Simulation summary

| formula | symmetry | system | functional | result |
|---|---|---|---|---|
| FrNa₂AsS₄ | I4̄2m, tetragonal | (100) biaxial strain, ε = +1.5% | SCAN | energy relative to the unstrained cell 1.396 meV/atom; mean in-plane stress, positive in tension 0.533 GPa |
| AgZnVO4 | I-4 | +0.8% biaxial strain in the (100) plane | GGA-PBEsol | energy relative to the unstrained cell 0.419 meV/atom; mean in-plane stress, positive in tension 0.565 GPa |
| HfSn2PtS8 | C2/m | +1.5% biaxial strain in the (100) plane | r2SCAN meta-GGA | energy relative to the unstrained cell 2.247 meV/atom; mean in-plane stress, positive in tension 1.019 GPa |
| LaFBr₂ | P6₃/mmc, hexagonal | -1.5% [112̄0] uniaxial strain | rVV10 | energy relative to the unstrained cell 1.352 meV/atom; uniaxial stress, positive in tension -1.075 GPa |